Task: estimate the r2SCAN result for Na5Cd2As3 in I4/mmm.
Answer: cell parameter a 4.684 angstrom and cell length c 21.39 angstrom

Task: estimate the PBEsol result for Ti2Nb2CN3 in Pmmm.
Answer: cell parameter a 3.062 angstrom, b 4.301 angstrom and cell length c 6.141 angstrom

Q: What does PBEsol give for Ti6Ni7Ga16 in Fm-3m?
A: The cell parameter a is 11.74 angstrom.

Q: What does LDA give for ordered Ga0.5Al0.5As0.5Sb0.5 in R3m?
A: The cell parameter a is 4.140 angstrom, the cell length c is 20.33 angstrom, the calculated density is 4.843 g/cm3, the mean nearest-neighbor separation is 2.487 angstrom and the min. internuclear distance is 2.438 angstrom.

Q: What does PBEsol give for ordered Mg0.5Zn0.5SnO3 in R3?
A: The cell parameter a is 5.290 angstrom, the cell length c is 14.09 angstrom, the calculated density is 6.172 g/cm3, the mean nearest-neighbor separation is 2.035 angstrom and the Sn–neighbour distance averaged over the 6 closest atoms is 2.086 angstrom.

Q: What does PBEsol give for Ca2AsCl in P3m1?
A: The cell parameter a is 4.312 angstrom, the cell length c is 7.230 angstrom, the calculated density is 2.717 g/cm3, the mean nearest-neighbor separation is 2.810 angstrom and the Cl–neighbour distance averaged over the 4 closest atoms is 2.903 angstrom.

Task: estimate the PBE result for Ta_Hf in ordered Hf0.5Zr0.5 in P-6m2 (doped with 12.5% tantalum).
Answer: cell parameter a 3.194 angstrom, cell length c 5.122 angstrom, mean dopant–neighbour distance over the 12 closest atoms 3.146 angstrom and change in cell volume per atom -1.221 %

Task: estimate the PBE result for Lu_La in α-ThSi2-type lanthanum disilicide (1 of 10 replaced).
Answer: cell parameter a 4.306 angstrom, cell length c 13.84 angstrom, mean dopant–neighbour distance over the 12 closest atoms 3.176 angstrom and change in cell volume per atom -1.499 %

Q: What does PBE give for RuIrSi4 in R-3m?
A: The cell parameter a is 4.030 angstrom, the cell length c is 19.77 angstrom, the calculated density is 7.266 g/cm3, the mean nearest-neighbor separation is 2.459 angstrom and the min. internuclear distance is 2.451 angstrom.

Q: What does PBE give for rock-salt titanium nitride in Fm-3m?
A: The cell parameter a is 4.249 angstrom, the calculated density is 5.356 g/cm3, the mean nearest-neighbor separation is 2.125 angstrom and the Ti–neighbour distance averaged over the 6 closest atoms is 2.125 angstrom.
In experiments on TiN (Fm-3m), a = 4.24 Å (fcc, bulk) and the density is 5.43 g/cm³ (theoretical (fully dense) value).

Q: What does PBEsol give for Mn substituting for Cr (site 1 of 3) in ZrCr3Al2C2 in P3m1 (1 in 12)?
A: The cell parameter a is 2.937 angstrom, the cell length c is 13.11 angstrom, the mean dopant–neighbour distance over the 3 closest atoms is 1.928 angstrom and the change in cell volume per atom is 0.489 %.

Q: What does PBEsol give for LiCrS2 in C2/m?
A: The cell parameter a is 5.828 angstrom, the b is 3.448 angstrom and the cell length c is 5.984 angstrom.

Q: What does PBE give for ordered Ga0.25Al0.75P0.25As0.75 in R3m?
A: The cell parameter a is 4.015 angstrom and the cell length c is 39.33 angstrom.

Task: estimate the r2SCAN result for ordered Sn0.4Si0.6 in C2/m.
Answer: cell parameter a 21.39 angstrom, b 4.165 angstrom, cell length c 5.905 angstrom and angle β between the conventional lattice vectors a and c 105.7 °

Q: What does PBEsol give for N substituting for O (next to 1 Cu) in Ag3Cu5O4 in Pm (12.5% N)?
A: The cell parameter a is 4.470 angstrom, the b is 6.331 angstrom, the cell length c is 6.052 angstrom, the average nearest-neighbor distance at the doped site is 1.778 angstrom and the change in cell volume per atom is -0.415 %.

Task: estimate the PBE result for NaMnO2 (sodium manganese dioxide) in P2/c.
Answer: cell parameter a 2.858 angstrom, b 6.347 angstrom and cell length c 5.678 angstrom

Task: estimate the PBEsol result for a (110) film of ordered Sc0.5In0.5N (slab thickness ca. 9 Å, Miller indices {100} referred to the underlying cubic lattice).
Answer: cell parameter a 4.546 angstrom, b 4.597 angstrom, mean nearest-neighbor separation 2.215 angstrom and separation of the outermost nuclei along the surface normal 6.956 angstrom

Q: What does PBE give for Hf substituting for Nb in TaNb2P3 in P-6m2 (1 in 8)?
A: The cell parameter a is 3.339 angstrom, the cell length c is 10.05 angstrom, the mean dopant–neighbour distance over the 6 closest atoms is 2.593 angstrom and the change in cell volume per atom is 1.061 %.

Task: estimate the PBEsol result for Ge_P (next to 3 Ga and 1 In) in InGa5P3As3 in Pm (1 of 6 replaced).
Answer: cell parameter a 6.873 angstrom, b 3.995 angstrom, cell length c 9.813 angstrom, mean dopant–neighbour distance over the 4 closest atoms 2.462 angstrom and change in cell volume per atom 1.066 %

Q: What does PBE give for Mn_Ga (site 1 of 2) in InGa2N3 in P63mc (1 of 12 replaced)?
A: The cell parameter a is 3.348 angstrom, the cell length c is 16.33 angstrom, the mean dopant–neighbour distance over the 4 closest atoms is 2.004 angstrom and the change in cell volume per atom is 0.243 %.

Task: estimate the PBE result for S_Cl (9-fold site) in ordered Ba0.5Sr0.5FCl in Imma (1 of 8 replaced).
Answer: cell parameter a 6.066 angstrom, b 6.128 angstrom, cell length c 14.45 angstrom, mean dopant–neighbour distance over the 9 closest atoms 3.217 angstrom and change in cell volume per atom 0.457 %

Q: What does PBEsol give for BAlNP in R3m?
A: The cell parameter a is 3.158 angstrom and the cell length c is 15.89 angstrom.

Q: What does PBE give for W_Hf in ordered Hf0.5Ti0.5GeSi in F222 (doped with 16.7% tungsten)?
A: The cell parameter a is 5.028 angstrom, the b is 8.620 angstrom, the cell length c is 8.829 angstrom, the mean dopant–neighbour distance over the 10 closest atoms is 2.758 angstrom and the change in cell volume per atom is -1.602 %.

Q: What does PBEsol give for a (11-20) film of TaB2 (tantalum diboride) (thickness: approx. 9 Å)?
A: The cell parameter a is 3.284 angstrom, the b is 5.351 angstrom, the mean nearest-neighbor separation is 1.978 angstrom and the separation of the outermost nuclei along the surface normal is 7.738 angstrom.

Task: estimate the PBE result for SnGe2Te3 in Cm.
Answer: cell parameter a 7.766 angstrom, b 4.312 angstrom and cell length c 10.65 angstrom

Task: estimate the rev-vdW-DF2 result for Nb substituting for W (next to 6 Se) in W2Se3Te in P3m1 (1 in 8).
Answer: cell parameter a 3.385 angstrom, cell length c 13.20 angstrom, mean dopant–neighbour distance over the 6 closest atoms 2.588 angstrom and change in cell volume per atom 0.379 %

Task: estimate the r2SCAN result for Sb_Ge in ordered Ge0.75Si0.25O2 in R-3 (1 of 6 replaced).
Answer: cell parameter a 6.634 angstrom, cell length c 8.349 angstrom and change in cell volume per atom 5.316 %

Q: What does PBE give for CoFe in P-6m2 (remark: doubtful)?
A: The cell parameter a is 2.455 angstrom, the cell length c is 3.916 angstrom, the calculated density is 9.329 g/cm3, the mean nearest-neighbor separation is 2.417 angstrom and the min. internuclear distance is 2.417 angstrom.
In experiments on CoFe (wairauite, Pm-3m), the density is 8.2 g/cm³.

Task: estimate the PBE result for Hf substituting for Ti in ZrTi2N3 in C2/m (1 in 10).
Answer: cell parameter a 5.395 angstrom, b 9.343 angstrom, cell length c 3.110 angstrom, mean dopant–neighbour distance over the 6 closest atoms 2.210 angstrom and change in cell volume per atom 1.429 %

Task: estimate the PBEsol result for As_P (site 1 of 2) in Sn4P3 (tetratin triphosphide) in R-3m (1 of 12 replaced).
Answer: cell parameter a 3.963 angstrom, cell length c 35.16 angstrom, mean dopant–neighbour distance over the 6 closest atoms 2.817 angstrom and change in cell volume per atom 0.745 %

Task: estimate the PBEsol result for orthorhombic NaO4Cl in Cmcm.
Answer: cell parameter a 7.086 angstrom, b 6.427 angstrom, cell length c 7.106 angstrom, calculated density 2.513 g/cm3, mean nearest-neighbor separation 1.611 angstrom and min. internuclear distance 1.453 angstrom
As measured, it has a = 6.49 Å (oC24, on the paper's own axes) and a density of 2.5 g/cm³ (orthorhombic, single crystal).

Q: What does PBE+D3(BJ) give for Sn4Pt4S4SbSe11 in P3m1?
A: The cell parameter a is 7.635 angstrom and the cell length c is 10.34 angstrom.